Calculated properties

## Cr at the (11-24)[1-100] symmetric tilt grain boundary in hcp Ru, one solute atom per 0.65 nm²
r2SCAN meta-GGA results
remark: not checked against measurements; the host has moments that may be an artifact
ΔE_seg,FS from substitutional bulk Ru, minimum-energy site on either fracture surface, negative if bound: -0.76 eV